First-principles data

Compound; Case; Functional; Remark; kB T² d ln k/dT for the reaction from the adsorbed state at 250 °C [eV]; log10 of the surface reaction rate constant relative to the adsorbed state, k in s⁻¹, T = 250 °C; log10 of the back-reaction rate constant in s⁻¹ at 250 °C; log10 of the forward rate per site in s⁻¹ at 250 °C, ignoring the reverse reaction
SiO2 (amorphous, Si-CH3 surface density 4.1/nm²); "reaction BuSH → SBu* + H* (by S-H scission, opening one of the surface's Si-O bonds; BuSH = butanethiol), 1.45 nm² cell, gas at 10 Pa"; transition-state theory on rev-vdW-DF2//r2SCAN+rVV10; "this method missed its lab check on sticking probabilities; may include the release of crowding strain; one patch of a glass that a learned potential made; the slab may have a lower form"; 1.14; 0.6; 7.7; -7.5